1. the gas-phase dissociation CrO2 → CrO + O: CCSD(T)//ωB97X-D3(BJ) (remark: not checked against measurements; some of this molecule's thresholds have a large triples correction) 0 K bond dissociation energy 5.58 eV
2. SiI4 on O-precovered Ru(0001) (quarter monolayer, hcp hollows, 2×2 periodicity), coverage 0.99 per nm², intact: r2SCAN+rVV10 (remark: at best metastable, as a reacted form is lower in r2SCAN+rVV10) net atoms-in-molecules (Bader) charge on the adsorbate 0.56 e, adsorbate-induced work-function shift, Δφ -0.42 eV